| crystal | symmetry | system | functional | remark | result |
|---|---|---|---|---|---|
| pristine monoclinic HfO₂(-111) | - | C atom (bonded to H and 2 C; one of 3 alike) of intact adsorbed pyridine, coverage 0.76 per nm² | PBEsol ΔSCF on r2SCAN+rVV10 geometries | not checked against measurements | ΔEB(C 1s) vs. C bonded to H and 2 C in pyridine gas, averaged over 3 such atoms 0.03 eV |
| surface step Ir(cyclo[CH₂CHCHCHCHCH])(C5H4Et)* → Ir(C5H4Et)* + cyclo[CH₂CHCHCHCHCH]* on Ir(100) | - | - | rev-vdW-DF2 | this method puts whole depositions too far uphill; an adsorbate's ring lies on the surface, and has nearly left its metal | ΔrE for separately adsorbed species -1.20 eV |
| interstitial P in the subsurface of Si-terminated PtSi(011) | - | axes b < a < c, 1.3 P atoms/nm², most stable site 2.37 to 4.73 Å deep | r2SCAN+rVV10 on rescaled rev-vdW-DF2 geometries | the same calculation in rev-vdW-DF2 missed its lab check on pure metals; metastable, as a structure with a displaced host atom lies lower | absorption energy of P relative to PH₃(g) − 3/2 H₂(g) (negative = exothermic) 3.28 eV; ΔE relative to on-surface P 3.55 eV |
| Al4Sb3As | P-43m | Co on Al's site, an ordered alloy, in the growth that favours it most, with chemical potentials relative to the elements of -0.6 eV for Co and -0.47 eV for Al | r2SCAN+rVV10 with HSE06 band edges | the defect may not keep this charge in a larger cell; not checked against measurements | ΔEf(q = +2) with the Fermi energy at the VBM 3.07 eV |
| Y at the Σ7 (21-30)[0001] symmetric tilt grain boundary in hcp Ru | - | substituting on the most open Ru site, one solute atom per 0.61 nm² | DFT (r2SCAN) | this method missed its lab check | solute binding energy relative to a substitutional site in bulk Ru, negative if bound -3.28 eV |
| TaN | P-62m | Ti on Ta's site, the lowest of the inequivalent sites, rich limits set by the pure elements or spontaneous vacancies, ignoring other compounds | DFT (r2SCAN) | not checked against measurements; may not be converged with the cell's size | dissolution energy of Ti from bulk Ti (Ta-rich) -1.47 eV; dissolution energy of Ti from bulk Ti (N-rich) -4.17 eV |
| theta-Al2O3 | C2/m | Hf on Al's site next to Mg on Al's site, charge -1, spin 1/2, on the Al site with 6 O at a mean 1.93 Å and the Al site with 6 O at a mean 1.93 Å, about C1 symmetry | DD-PBE0 on HSE06 geometries | - | combined contribution of all aluminum atoms to the net spin magnetisation 0.22 electrons; combined contribution of all hafnium atoms to the net spin magnetisation 0.43 electrons; combined contribution of all magnesium atoms to the net spin magnetisation 0.00 electrons; combined contribution of all oxygen atoms to the net spin magnetisation 0.35 electrons |
| Mo₂C | Pbcn | ζ-Fe2N-type structure, axes a < c < b, in tension along [100], other stresses relaxed | DFT (r2SCAN) | not checked against measurements | engineering tensile strain at peak stress 13.8 % |
| B diffusion along the Σ3 (110) twist grain boundary in bcc W | - | - | DFT (PBEsol) | the same calculation in r2SCAN missed its lab check | E_seg relative to the most stable bulk W site (negative = bound) -1.58 eV |
| rutile TiO₂ supercell (16 formula units) with 1 Ga and 1 Sb substituting for Ti atoms | - | lowest arrangement found, stress-free, space group Fmm2, the ideal rutile cell's axes a ≤ b, single domain at 0 K and fixed strain | DFT (PBEsol) | the same calculation in r2SCAN+rVV10 missed its lab check; a very soft mode makes the permittivity uncertain along one axis; functionals disagree over twofold along one direction; the cell is polar, so this may be a frozen ferroelectric's response; its symmetry isn't settled; undoped rutile TiO2 comes out much too soft | lowest principal value of the static dielectric constant κ 1000; middle eigenvalue of ε_static 1650; highest principal value of the static permittivity tensor 2990 |
| RuSi | Pm-3m | vacancy-assisted Al migration, on Ru's site, paired with a vacancy of Ru, rich limits set by the pure elements or spontaneous vacancies, ignoring other compounds | PBEsol on r2SCAN geometries | the same calculation in r2SCAN missed its lab check; may not be converged with the cell's size; an upper bound; diffusion in real samples may be far faster | diffusion activation energy at the equilibrium vacancy concentration under Ru-rich conditions 5.15 eV; diffusion activation energy at the equilibrium vacancy concentration under Si-rich conditions 4.23 eV |
| pristine Cu₂O(111) | - | Si atom (in Cl3Si; bonded to 3 Cl, and to O of the surface) of reacted SiCl4 (split into Cl3Si (on Cu and O) and Cl (on Cu)), coverage 0.81 per nm² | r2SCAN on r2SCAN+rVV10 geometries | another termination may be more stable; the surface is metastable, as it has a lower form; includes a rearrangement of the slab; other products may be lower | net Bader charge of the silicon atom in the ground state 2.97 e |